First-principles data

* Si0.69B0.24Al0.07Ox glass: DFT (r2SCAN) (remark: a learned potential made the glass) static dielectric constant 4.03
* In0.54Sn0.4Si0.06Ox glass: r2SCAN with HSE06's shift (remark: a learned potential made the glass) optical constant n at 633 nm 2.067
* Se0.61Si0.33Te0.06 glass: r2SCAN with HSE06's shift (remark: a learned potential made the glass) optical constant n at 1550 nm 2.143
* glassy Fe0.77B0.23: DFT (r2SCAN) (remark: a learned potential made the glass) density ρ 7.304 g/cm3, average coordination number Z 12.2, average bond length d_avg 2.452 Å, energy of formation from the elements 0.0160 eV atom⁻¹